Computed values

According to r2SCAN, MgZnS2 in R3m has a B/G of 2.57, a P-wave velocity VP of 5.83 km/s, a transverse speed of sound of 2.95 km/s, a mean sound velocity vm of 3.31 km/s, a θ_Debye of 356 K and a minimum lattice thermal conductivity of 0.85 W/m·K.
According to r2SCAN, Sc11Nb3O24 in P1 has a B/G of 2.36, a P-wave velocity VP of 8.00 km/s, a transverse speed of sound of 4.17 km/s, a mean sound velocity vm of 4.66 km/s, a θ_Debye of 618 K and a minimum lattice thermal conductivity of 1.8 W/m·K.
According to r2SCAN, Eu2Rh5B4 in Fmmm (remark: metallic, and in good metals electrons carry most of the heat) has a B/G of 1.89, a P-wave velocity VP of 5.67 km/s, a transverse speed of sound of 3.16 km/s, a mean sound velocity vm of 3.51 km/s, a θ_Debye of 435 K and a minimum lattice thermal conductivity of 1.2 W/m·K.
At the r²SCAN+U level, SnVO4 in I41md shows a B/G of 2.12, a P-wave velocity VP of 7.75 km/s, a transverse speed of sound of 4.17 km/s, a mean sound velocity vm of 4.66 km/s, a θ_Debye of 624 K and a minimum lattice thermal conductivity of 1.8 W/m·K.
According to r2SCAN, KYb(BH4)4 in C2/c has a B/G of 1.78, a P-wave velocity VP of 2.41 km/s, a transverse speed of sound of 1.37 km/s, a mean sound velocity vm of 1.52 km/s, a θ_Debye of 202 K and a minimum lattice thermal conductivity of 0.57 W/m·K.
According to r2SCAN, MnPd5In4 in P4/mmm (remark: metallic, and in good metals electrons carry most of the heat) has a B/G of 3.89, a P-wave velocity VP of 4.20 km/s, a transverse speed of sound of 1.84 km/s, a mean sound velocity vm of 2.07 km/s, a θ_Debye of 240 K and a minimum lattice thermal conductivity of 0.66 W/m·K.
At the r2SCAN level, Ca2Ni4PtGe3 in P-4m2 (remark: metallic, and in good metals electrons carry most of the heat) shows a B/G of 3.55, a P-wave velocity VP of 4.63 km/s, a transverse speed of sound of 2.10 km/s, a mean sound velocity vm of 2.36 km/s, a θ_Debye of 278 K and a minimum lattice thermal conductivity of 0.77 W/m·K.
At the r2SCAN level, Ba2MgZn4Si3 in P-4m2 (remark: metallic, and in good metals electrons carry most of the heat) shows a B/G of 1.45, a P-wave velocity VP of 4.73 km/s, a transverse speed of sound of 2.84 km/s, a mean sound velocity vm of 3.14 km/s, a θ_Debye of 337 K and a minimum lattice thermal conductivity of 0.75 W/m·K.
According to r²SCAN+rVV10, C3H5ClN2O in P21/c has a B/G of 2.70, a P-wave velocity VP of 4.01 km/s, a transverse speed of sound of 1.99 km/s, a mean sound velocity vm of 2.24 km/s, a θ_Debye of 308 K and a minimum lattice thermal conductivity of 0.95 W/m·K.
According to r2SCAN, Hf3PN6 in Cmc21 (remark: metallic, and in good metals electrons carry most of the heat) has a B/G of 2.08, a P-wave velocity VP of 6.17 km/s, a transverse speed of sound of 3.34 km/s, a mean sound velocity vm of 3.73 km/s, a θ_Debye of 494 K and a minimum lattice thermal conductivity of 1.4 W/m·K.
At the r2SCAN level, CaTaPd6 in P4/mmm (remark: metallic, and in good metals electrons carry most of the heat) shows a B/G of 2.10, a P-wave velocity VP of 4.69 km/s, a transverse speed of sound of 2.53 km/s, a mean sound velocity vm of 2.83 km/s, a θ_Debye of 333 K and a minimum lattice thermal conductivity of 0.85 W/m·K.
According to r2SCAN, Rh5Te8 in P-3m1 (remark: metallic, and in good metals electrons carry most of the heat) has a B/G of 2.23, a P-wave velocity VP of 3.65 km/s, a transverse speed of sound of 1.94 km/s, a mean sound velocity vm of 2.16 km/s, a θ_Debye of 225 K and a minimum lattice thermal conductivity of 0.51 W/m·K.
According to r²SCAN+rVV10, LiUO2(PO4)·4H2O in P4/n has a B/G of 2.15, a P-wave velocity VP of 4.06 km/s, a transverse speed of sound of 2.18 km/s, a mean sound velocity vm of 2.43 km/s, a θ_Debye of 335 K and a minimum lattice thermal conductivity of 1.0 W/m·K.
According to r2SCAN, LaPdSbO6 in P-31c has a B/G of 2.66, a P-wave velocity VP of 5.97 km/s, a transverse speed of sound of 2.99 km/s, a mean sound velocity vm of 3.35 km/s, a θ_Debye of 416 K and a minimum lattice thermal conductivity of 1.2 W/m·K.
According to r2SCAN, SrZr3N4 in R-3m (remark: metallic, and in good metals electrons carry most of the heat) has a B/G of 1.46, a P-wave velocity VP of 7.74 km/s, a transverse speed of sound of 4.64 km/s, a mean sound velocity vm of 5.13 km/s, a θ_Debye of 646 K and a minimum lattice thermal conductivity of 1.7 W/m·K.
According to r²SCAN+rVV10, Ga2SbAs in I-42d has a B/G of 1.58, a P-wave velocity VP of 4.64 km/s, a transverse speed of sound of 2.71 km/s, a mean sound velocity vm of 3.01 km/s, a θ_Debye of 305 K and a minimum lattice thermal conductivity of 0.65 W/m·K.
According to r2SCAN, Cu5Zn2Si in I4/mmm (remark: metallic, and in good metals electrons carry most of the heat) has a B/G of 3.48, a P-wave velocity VP of 4.97 km/s, a transverse speed of sound of 2.27 km/s, a mean sound velocity vm of 2.55 km/s, a θ_Debye of 332 K and a minimum lattice thermal conductivity of 1.0 W/m·K.
At the r²SCAN+U level, SrV4O10 in Cm shows a B/G of 2.05, a P-wave velocity VP of 6.49 km/s, a transverse speed of sound of 3.53 km/s, a mean sound velocity vm of 3.94 km/s, a θ_Debye of 501 K and a minimum lattice thermal conductivity of 1.4 W/m·K.
At the r2SCAN level, Hf2NbPd in P4/mmm (remark: metallic, and in good metals electrons carry most of the heat) shows a B/G of 3.67, a P-wave velocity VP of 4.05 km/s, a transverse speed of sound of 1.81 km/s, a mean sound velocity vm of 2.05 km/s, a θ_Debye of 229 K and a minimum lattice thermal conductivity of 0.60 W/m·K.
According to r2SCAN, Y2NiAl4Si2 in I4/mmm (remark: metallic, and in good metals electrons carry most of the heat) has a B/G of 1.41, a P-wave velocity VP of 6.91 km/s, a transverse speed of sound of 4.17 km/s, a mean sound velocity vm of 4.61 km/s, a θ_Debye of 525 K and a minimum lattice thermal conductivity of 1.2 W/m·K.
According to r2SCAN, MgCuAu14 in P4/mmm (remark: metallic, and in good metals electrons carry most of the heat) has a B/G of 7.27, a P-wave velocity VP of 3.18 km/s, a transverse speed of sound of 1.08 km/s, a mean sound velocity vm of 1.23 km/s, a θ_Debye of 142 K and a minimum lattice thermal conductivity of 0.45 W/m·K.
According to r²SCAN+rVV10, C4H8Cl2CoO2 in C2/c has a B/G of 1.86, a P-wave velocity VP of 4.02 km/s, a transverse speed of sound of 2.25 km/s, a mean sound velocity vm of 2.51 km/s, a θ_Debye of 344 K and a minimum lattice thermal conductivity of 1.0 W/m·K.
According to r²SCAN+rVV10, CuPt3O8 in R-3m (remark: metallic, and in good metals electrons carry most of the heat) has a B/G of 1.89, a P-wave velocity VP of 3.95 km/s, a transverse speed of sound of 2.20 km/s, a mean sound velocity vm of 2.45 km/s, a θ_Debye of 323 K and a minimum lattice thermal conductivity of 0.91 W/m·K.
At the r2SCAN level, Y3Co2Ge4 in C2/m (remark: metallic, and in good metals electrons carry most of the heat) shows a B/G of 1.62, a P-wave velocity VP of 5.18 km/s, a transverse speed of sound of 3.01 km/s, a mean sound velocity vm of 3.34 km/s, a θ_Debye of 374 K and a minimum lattice thermal conductivity of 0.88 W/m·K.
According to r²SCAN+U, chromium(II) chloride in Pnnm has a B/G of 1.66, a P-wave velocity VP of 3.60 km/s, a transverse speed of sound of 2.08 km/s, a mean sound velocity vm of 2.31 km/s, a θ_Debye of 240 K and a minimum lattice thermal conductivity of 0.53 W/m·K.
At the r2SCAN level, SrCoAl4 in Pmma (remark: metallic, and in good metals electrons carry most of the heat) shows a B/G of 1.27, a P-wave velocity VP of 5.89 km/s, a transverse speed of sound of 3.65 km/s, a mean sound velocity vm of 4.02 km/s, a θ_Debye of 450 K and a minimum lattice thermal conductivity of 1.0 W/m·K.
At the r²SCAN+rVV10 level, Ni2PdSe6 in C2/m (remark: metallic, and in good metals electrons carry most of the heat) shows a B/G of 2.26, a P-wave velocity VP of 3.78 km/s, a transverse speed of sound of 1.99 km/s, a mean sound velocity vm of 2.23 km/s, a θ_Debye of 250 K and a minimum lattice thermal conductivity of 0.61 W/m·K.
At the r2SCAN level, Y3RhAg2 in P-3m1 (remark: metallic, and in good metals electrons carry most of the heat) shows a B/G of 2.93, a P-wave velocity VP of 4.14 km/s, a transverse speed of sound of 2.01 km/s, a mean sound velocity vm of 2.25 km/s, a θ_Debye of 238 K and a minimum lattice thermal conductivity of 0.57 W/m·K.
At the r2SCAN level, Ti4Sn2CP in P-3m1 (remark: metallic, and in good metals electrons carry most of the heat) shows a B/G of 1.74, a P-wave velocity VP of 6.14 km/s, a transverse speed of sound of 3.50 km/s, a mean sound velocity vm of 3.89 km/s, a θ_Debye of 457 K and a minimum lattice thermal conductivity of 1.1 W/m·K.
According to r2SCAN, ScPdZn3 in Pm-3m (remark: metallic, and in good metals electrons carry most of the heat) has a B/G of 2.32, a P-wave velocity VP of 4.85 km/s, a transverse speed of sound of 2.54 km/s, a mean sound velocity vm of 2.84 km/s, a θ_Debye of 335 K and a minimum lattice thermal conductivity of 0.87 W/m·K.
According to r2SCAN, RbBe2P3O10 in C2/c has a B/G of 1.56, a P-wave velocity VP of 5.37 km/s, a transverse speed of sound of 3.16 km/s, a mean sound velocity vm of 3.50 km/s, a θ_Debye of 440 K and a minimum lattice thermal conductivity of 1.2 W/m·K.
At the r2SCAN level, CaNi2Sn in P63/mmc (remark: metallic, and in good metals electrons carry most of the heat) shows a B/G of 1.99, a P-wave velocity VP of 4.42 km/s, a transverse speed of sound of 2.43 km/s, a mean sound velocity vm of 2.70 km/s, a θ_Debye of 298 K and a minimum lattice thermal conductivity of 0.71 W/m·K.